lanthanum rhodium arsenide LaRh5As2 in Immm
functional: r²SCAN
net magnetic moment: 0.00 μB per atom

Sc4GeSe3 in Pm-3m
functional: r²SCAN
formation energy: -1.65 eV per atom

sodium neodymium bromide NaNdBr4 in P-1
functional: r2SCAN+rVV10
shear modulus: 11 GPa
Young's modulus: 27 GPa

BeAl2Te4 in I-4, (100) surface
functional: r²SCAN
surface energy: 0.44 J/m²

intermetallic SrMg9Al3 in C2/m
functional: PBEsol
shear modulus: 26 GPa
Young's modulus: 65 GPa

silver magnesium gallium selenide AgMg2GaSe4 in I-42m
functional: r2SCAN+rVV10
density: 4.46 g/cm³
energy above competing phases: 17 meV/atom
cohesive energy: 3.56 eV/atom

full-Heusler MnCo2Ge
functional: r²SCAN
mean ε2 of the transitions between bands from 800 to 2500 nm: 10.7
mean absorption of a small sphere in water from 700 to 1350 nm: 8.8 μm² per μm³
mean absorption of a small sphere in water from 400 to 700 nm: 7.2 μm² per μm³

B2 FeTi, (221) face, without spin polarization
functional: r²SCAN
surface energy: 3.25 J/m²

kesterite SnZnAg2Te4, temperature: 300
functional: PBEsol
remark: without scattering by electrons
lattice thermal conductivity in its best direction at 300 K by the Boltzmann equation in PBEsol: 2.23 W/(m K)
mean lattice thermal conductivity with one isotope of each element at 300 K by the Boltzmann equation in PBEsol: 2.24 W/(m K)
lattice thermal conductivity along a at 300 K by the Boltzmann equation in PBEsol: 2.23 W/(m K)
lattice thermal conductivity along b at 300 K by the Boltzmann equation in PBEsol: 2.23 W/(m K)
lattice thermal conductivity along c at 300 K by the Boltzmann equation in PBEsol: 2.23 W/(m K)

calcium ferrate(IV) in Pnma
functional: r²SCAN
formation energy: -2.27 eV per atom

intermetallic Zr2ZnIn3 in Cmmm
functional: linear response in PBEsol
electron-phonon coupling λ: 0.27

Hf4GaC3 in P63/mmc
functional: r2SCAN, quasi-harmonic to first order
mean linear thermal expansion at 300 K by r2SCAN: 6.2 10⁻⁶/K
mean linear thermal expansion from 300 to 1000 K by r2SCAN: 7.09 10⁻⁶/K
mean Grüneisen parameter at 300 K by r2SCAN: 1.44
thermal pressure coefficient at 300 K by r2SCAN: 3.34 MPa/K

intermetallic BaSr2Au2 in P21/m, (101) face
functional: r²SCAN
surface energy: 0.48 J/m²

copper molybdenum oxide Cu4Mo5O17 in P-1
functional: HSE06
net magnetic moment: 0.00 μB per atom

ZnCu2SiTe2Se2 in C2
functional: HSE06
highest vibration at Γ, without the longitudinal shift, in HSE06: 376 cm⁻¹
strength of the strongest infrared line in HSE06: 324 km/mol per formula unit
strength per volume of all the infrared lines in HSE06: 6.80 km/mol per Å³
share of the strongest infrared line in the strength of all, in HSE06: 25 %
frequency of the strongest infrared line in HSE06: 376 cm⁻¹

AuAsO4 in C2/c
functional: HSEsol
calculated band gap: 3.86 eV